{"compound": "Nb7Zr", "space_group": "No. 10", "system": "(100) plane strained biaxially by -1.5%", "method": "PBEsol", "remark": "doubtful", "energy relative to the unstrained cell [meV/atom]": 3.458}
{"compound": "GeO4Si", "space_group": "No. 65", "system": "-2% [100] uniaxial strain", "method": "MACE-MPA-0+D3(BJ) (machine-learned potential)", "energy relative to the unstrained cell [meV/atom]": 5.447, "uniaxial stress, positive in tension [GPa]": -10.14}